Calculated properties

LAK run on ordered Ga0.5Al0.5As [R-3m] finished: DOS near EF (about ±0.2 eV) = 0.464 states/eV per atom, mean Fermi velocity ⟨vF⟩ = 7.239 10⁵ m/s
DFT-r2SCAN run on α-Sn, -3% biaxial strain parallel to (001), zero out-of-plane strain finished: DOS near EF (about ±0.2 eV) = 0.017 states/eV per atom, strain energy per atom = 21.13 meV atom⁻¹, average in-plane stress (σxx + σyy)/2 (tensile > 0) = -3.416 GPa
DFT-r2SCAN run on VNbC [P3m1], keeping the TaNbC lattice finished: DOS near EF (about ±0.2 eV) = 0.464 states/eV per atom, Voigt–Reuss–Hill shear modulus = 77.86 GPa, E_Hill = 194.2 GPa, elastic stiffness constant C11 = 291.3 GPa, elastic stiffness constant C12 = 76.51 GPa, elastic stiffness constant C13 = 44.11 GPa
DFT-r2SCAN run on B2 InPd finished: DOS near EF (about ±0.2 eV) = 0.314 states/eV per atom, mean Fermi velocity ⟨vF⟩ = 11.54 10⁵ m/s, intraband plasma frequency ωp (isotropic average) = 7.994 eV, ⟨ρλ⟩ (orientational average) = 9.101 10⁻¹⁶ Ω m²
SCC-DFTB (tight binding) run on 4H hexagonal Ag, initial structure: P63/mmc finished: DOS near EF (about ±0.2 eV) = 0.339 states/eV per atom, mean Fermi velocity ⟨vF⟩ = 11.52 10⁵ m/s, energy relative to the face-centred cubic (fcc) structure = 1.80 meV atom⁻¹
optB88-vdW run on GaAlNP [Pmm2] (remark: doubtful) finished: DOS near EF (about ±0.2 eV) = 0.030 states/eV per atom
DFT-PBEsol run on C15 CaNi2 finished: DOS near EF (about ±0.2 eV) = 0.906 states/eV per atom, intraband plasma frequency ωp (isotropic average) = 3.252 eV, ⟨ρλ⟩ (orientational average) = 11.58 10⁻¹⁶ Ω m²
DFT (LDA) run on TiSi [Fm-3m] finished: DOS near EF (about ±0.2 eV) = 0.300 states/eV per atom, mean Fermi velocity ⟨vF⟩ = 3.578 10⁵ m/s
DFT-PBE run on Mg3Sn2S2 [R-3m] finished: DOS near EF (about ±0.2 eV) = 0.409 states/eV per atom
DFT (LDA) run on Pd [Fm-3m], uniaxial [001] strain of +1.2% finished: DOS near EF (about ±0.2 eV) = 2.133 states/eV per atom, mean Fermi velocity ⟨vF⟩ = 3.004 10⁵ m/s, intraband plasma frequency ωp (isotropic average) = 7.455 eV, in-plane Drude plasma frequency = 7.447 eV, unscreened plasma frequency along c = 7.470 eV, ⟨ρλ⟩ (orientational average) = 4.046 10⁻¹⁶ Ω m² [observed: unstrained Pd (Fm-3m): plasma energy = 6.5 eV (crystalline, Drude fit), plasma energy = 5.5 eV]
PBE+D3 run on hcp Mg, +1% (0001) biaxial strain finished: DOS near EF (about ±0.2 eV) = 0.424 states/eV per atom, intraband plasma frequency ωp (isotropic average) = 7.678 eV, in-plane Drude plasma frequency = 7.550 eV, unscreened plasma frequency along c = 7.927 eV, ⟨ρλ⟩ (orientational average) = 9.613 10⁻¹⁶ Ω m², (ρλ)_ab = 9.846 10⁻¹⁶ Ω m²
DFT-r2SCAN run on B2 ScRu finished: DOS near EF (about ±0.2 eV) = 0.844 states/eV per atom, mean Fermi velocity ⟨vF⟩ = 5.655 10⁵ m/s
DFT-PBE run on rock-salt HfN [Fm-3m] finished: DOS near EF (about ±0.2 eV) = 0.304 states/eV per atom, mean Fermi velocity ⟨vF⟩ = 10.80 10⁵ m/s
DFT-r2SCAN run on VNb2CN2 [P-6m2] finished: DOS near EF (about ±0.2 eV) = 0.411 states/eV per atom, Voigt–Reuss–Hill shear modulus = 191.2 GPa, E_Hill = 475.9 GPa, elastic stiffness constant C11 = 551.1 GPa, elastic stiffness constant C12 = 200.4 GPa, elastic stiffness constant C13 = 121.3 GPa
DFT-PBE run on Ti [P6/mmm] finished: DOS near EF (about ±0.2 eV) = 0.935 states/eV per atom, mean Fermi velocity ⟨vF⟩ = 2.308 10⁵ m/s
DFT-PBEsol run on C15 TaV2 [Fd-3m], at 4 GPa finished: DOS near EF (about ±0.2 eV) = 1.273 states/eV per atom, intraband plasma frequency ωp (isotropic average) = 3.542 eV, ⟨ρλ⟩ (orientational average) = 8.597 10⁻¹⁶ Ω m²
DFT-PBE run on PdS [P63/mmc] finished: DOS near EF (about ±0.2 eV) = 0.523 states/eV per atom, mean Fermi velocity ⟨vF⟩ = 4.143 10⁵ m/s
DFT (LDA) run on HfNb3N4 [P-6m2] finished: DOS near EF (about ±0.2 eV) = 0.183 states/eV per atom
DFT-PBE run on body-centered cubic W finished: DOS near EF (about ±0.2 eV) = 0.448 states/eV per atom, mean Fermi velocity ⟨vF⟩ = 8.000 10⁵ m/s
r2SCAN+rVV10 run on tetragonal TiH2 finished: DOS near EF (about ±0.2 eV) = 0.320 states/eV per atom
WC run on Ga2Cu [P-3m1] finished: DOS near EF (about ±0.2 eV) = 0.267 states/eV per atom, mean Fermi velocity ⟨vF⟩ = 10.82 10⁵ m/s
DFT-PBE run on AgCuSn2 [Pmm2] finished: DOS near EF (about ±0.2 eV) = 0.365 states/eV per atom
DFT-r2SCAN run on TiNbRu2 [P4/mmm] finished: DOS near EF (about ±0.2 eV) = 0.692 states/eV per atom, mean Fermi velocity ⟨vF⟩ = 3.389 10⁵ m/s
DFT (LDA) run on rutile-type IrO2, +1.6% (001) biaxial strain finished: DOS near EF (about ±0.2 eV) = 0.491 states/eV per atom, strain energy per atom = 8.286 meV atom⁻¹, average in-plane stress (σxx + σyy)/2 (tensile > 0) = 7.735 GPa